DFT results

RPBE//rev-vdW-DF2 run on loss of one H atom from adsorbed CH2NH to the Ni(111) surface, leaving CHNH* and H* (remark: not checked against measurements) finished: reaction energy (each species adsorbed separately) = -0.31 eV
r2SCAN + SOC + a Boltzmann size-effect model run on α-Rh2As, Fuchs–Sondheimer p = 0, no grain-boundary scattering, averaged over orientations (remark: not checked against measurements; its bulk resistivity comes from a calculation that missed its lab check) finished: square-wire resistivity at 295 K (5 nm wide) = 24.3 μΩ cm, square-wire resistivity at 295 K (10 nm wide) = 14.5 μΩ cm, square-wire resistivity at 295 K (20 nm wide) = 9.43 μΩ cm, square-wire resistivity at 295 K (50 nm wide) = 6.39 μΩ cm
PBEsol ΔSCF on r2SCAN+rVV10 geometries run on clean TiN(100) slab, C atom (in C4F5; bonded to 2 C, and to Ti of the surface) of reacted hexafluorobutadiene (split into C4F5 (on Ti) and F (on Ti)), adsorbed at an areal density of 0.86/nm² (remark: its lab check passed, but had no case like this; other products may be lower) finished: core-level C 1s binding energy (from the Fermi level, calibrated to one measured line) = 284.20 eV
rev-vdW-DF2 run on H(ads) on Mo(110) predosed with O to 8.0 atoms per nm², periodic surface cell of 1.12 square nanometres finished: net Bader charge on the adsorbate = -0.42 e, work function change on adsorption = 0.04 eV, highest harmonic wavenumber of the adsorbate = 1231 cm-1
LDA on rescaled PBEsol geometries run on CoSi2, [11-2]-oriented open step edge on the (111) face, CaF2-type, no reconstruction, vicinal (132) with 7.5 Å wide terraces ending in a complete Si-Co-Si trilayer, step one trilayer high, lowest-energy edge (PBEsol, mid-range μ), minimum edge CN = 5 on Si, +1 Si per period vs. bulk plus terraces (remark: such dipoles came out smaller than the few measured ones) finished: step dipole moment per period (positive if it lowers the work function) = 0.261 D
RPBE-D3//r2SCAN+rVV10 run on SiMe3F adsorbed on α-quartz SiO2(0001) with 9.7 geminal silanols per nm², coverage 0.70 × 10¹⁴ cm⁻², molecular state (remark: the same calculation in r2SCAN+rVV10 missed its lab check) finished: adsorption energy (negative if bound) = -0.37 eV
DD-RSH-CAM run on alpha-GeSe (space group Pnma), Br on Se's site finished: distance from the Br atom to its nearest neighbour, Ge (charge +1) = 2.63 Å, displacement of the Br atom from the lattice site (charge +1) = 0.13 Å, distance from the Br atom to its nearest neighbour, Ge (charge -1) = 2.56 Å, displacement of the Br atom from the lattice site (charge -1) = 0.15 Å
r2SCAN+rVV10//rev-vdW-DF2 run on the sublimation Rh2(C8H10F3N2)4(s) → Rh2(C8H10F3N2)4(g) (C8H10F3N2 has SMILES CC(C)(C)c1cc(C(F)(F)F)[n-]n1), molecular crystal, space group I41/a, 2 formula units per primitive cell, an ordered model of a disordered crystal (remark: the same calculation in rev-vdW-DF2 missed its lab check on differences between like compounds) finished: static sublimation energy (no vibrations) = 199.2 kJ/mol, sublimation enthalpy at 298 K (estimated as the static energy minus 2RT) = 194.2 kJ/mol
PBE0-D3(BJ)//ωB97X-D3(BJ) run on gaseous SiEt3Cl, name: chlorotriethylsilane (remark: not checked against measurements) finished: vertical ionization energy = 9.55 eV, adiabatic ionization energy = 8.87 eV
PBE0-D3(BJ) run on the gas-phase reaction Ge2H6 → GeH2(GeH3) + H finished: bond dissociation enthalpy at 298 K = 331.5 kJ/mol, reaction entropy at 298 K and 1 bar = 133 J/(mol K)
B2GP-PLYP-D3(BJ)//ωB97X-D3(BJ) run on reaction CF3CH2I(g) + e⁻ → CH2ICF2⁺(g) + F⁻(g) + e⁻, parent molecule: 1,1,1-trifluoro-2-iodoethane (remark: not checked against measurements) finished: thermochemical threshold energy at 0 K = 9.48 eV
LAK + Boltzmann transport with a constant relaxation time run on ullmannite-type NiSbSe, r²SCAN geometry (remark: the same calculation in r2SCAN missed its lab check on Hall coefficients for a constant mean free path; the mean Hall coefficient's sign depends on the scattering that is assumed) finished: ordinary weak-field Hall coefficient at 295 K (negative if electron-like) = -6.23 ×10⁻¹⁰ m³/C